We ran DFT (r2SCAN) on TiCrPd6 (P4/mmm) and found that its enthalpy of formation is -0.41 eV/atom.

When SrLi2SiTe4 (I-42m) is calculated with r²SCAN+rVV10, the enthalpy of formation is -0.99 eV/atom.

When Ti2Ba3S7 (I4/mmm) is calculated with DFT (r2SCAN), the enthalpy of formation is -2.01 eV/atom.

When PtFeY2C (P4/mmm) is calculated with DFT (r2SCAN), the enthalpy of formation is -0.66 eV/atom.

We ran DFT (r2SCAN) on PdY2Ge2 (C2/m) and found that its enthalpy of formation is -1.01 eV/atom.

When Al3LiFr2F12 (R-3m) is calculated with DFT (r2SCAN), the enthalpy of formation is -3.66 eV/atom.

When Rh2Pt3Cu3 (Immm) is calculated with DFT (r2SCAN), the enthalpy of formation is -0.07 eV/atom.

We ran r²SCAN+rVV10 on C7H9NO6S (P-1) and found that its enthalpy of formation is -0.62 eV/atom.

We ran r²SCAN+U on V4FeCuO12 (C2) and found that its enthalpy of formation is -2.08 eV/atom.

We ran DFT (r2SCAN) on GaLa2NaS5 (Cmc21) and found that its enthalpy of formation is -1.88 eV/atom.

We ran r²SCAN+U+rVV10 on V3Si2O9H4 (P31m) and found that its enthalpy of formation is -2.14 eV/atom.

We ran DFT (r2SCAN) on ZnAu5Mn (P4/mmm) and found that its enthalpy of formation is -0.17 eV/atom.

When Cr2RhWO8 (Cmmm) is calculated with r²SCAN+U, the enthalpy of formation is -1.98 eV/atom.

When Ga3CoCa3Ge2 (P-62m) is calculated with DFT (r2SCAN), the enthalpy of formation is -0.47 eV/atom.

When SnCu2BaTe4 (I222) is calculated with r²SCAN+rVV10, the enthalpy of formation is -0.56 eV/atom.

We ran DFT (r2SCAN) on FeCuZn (Pbcm) and found that its enthalpy of formation is -0.01 eV/atom.

When Al2MnSi (P63/mmc) is calculated with DFT (r2SCAN), the enthalpy of formation is -0.19 eV/atom.

We ran DFT (r2SCAN) on BaSiB2Se6 (P1) and found that its enthalpy of formation is -0.77 eV/atom.

When Cu2SeS (I-42d) is calculated with DFT (r2SCAN), the enthalpy of formation is -0.23 eV/atom.

We ran DFT (r2SCAN) on Ti4BBi (P21/m) and found that its enthalpy of formation is -0.32 eV/atom.

We ran r²SCAN+rVV10 on VSiTe3 (P-1) and found that its enthalpy of formation is -0.34 eV/atom.

We ran DFT (r2SCAN) on Sn8AgSr4 (Pmm2) and found that its enthalpy of formation is -0.45 eV/atom.

We ran DFT (r2SCAN) on Hf2Co2Ir2GaAl (P-4m2) and found that its enthalpy of formation is -0.78 eV/atom.

We ran DFT (r2SCAN) on Zr4C2BiP (P-6m2) and found that its enthalpy of formation is -1.00 eV/atom.